DFT results

MEAM (force field) gives a neutral manganese interstitial (Mn_i) in Mn in #194 (36-atom supercell, elemental reference states) a ΔEf of 1.86 eV. r²SCAN gives the neutral silicon vacancy (V_Si) in YRh4Si2 in #136 (28-atom supercell, elemental reference states) a ΔEf of 3.63 eV. PBEsol gives the neutral gallium vacancy (V_Ga) in TlSe-type In0.5Ga0.5Se (32-atom supercell, elemental reference states) a ΔEf of 2.80 eV. PBEsol predicts that neutral interstitial oxygen (O_i) in Zr2Ta3WC6 in #164 (36-atom supercell, elemental reference states) has a ΔEf of 1.36 eV. r²SCAN gives the neutral tellurium vacancy (V_Te) (5-fold site) in La4Te7 in #35 (supercell of 33 atoms, under lanthanum-rich conditions) a ΔEf of 1.01 eV. SevenNet-l3i5 (machine-learned potential) gives a neutral Au-on-Mg antisite in Mg2Y3Au3Zn in Cm (27-atom cell, from the pure elements) a ΔEf of -0.42 eV. PBEsol gives the neutral vanadium vacancy (Vac_V) (site 2 of 2) in V2FeGa in #40 (32-atom supercell, elemental reference states) a ΔEf of 2.79 eV. PET-MAD-S 1.6+D3(BJ) (machine-learned potential) predicts that a neutral Sc vacancy (site 1 of 4) in Sc4InAlN6 in Pm (24-atom cell, from the pure elements) has a ΔEf of 9.98 eV.